formula	space group	theory	calculated electronic band gap [eV]
NaLuPd6O8	Pm-3	HSE06	0.51
KTaBr6	#216	HSE06	2.72
Ti4Rh4Pt5	#87	r2SCAN	0.00
Sr3Zn8In3	#71	r2SCAN	0.00
Pt2ZrO6	P-31m	r2SCAN	1.91
RbPdPbBi	#160	r²SCAN+rVV10	0.00
Na4HgPt3O8	#12	r2SCAN	1.47
Sc3AlC3	#51	HSE06	0.00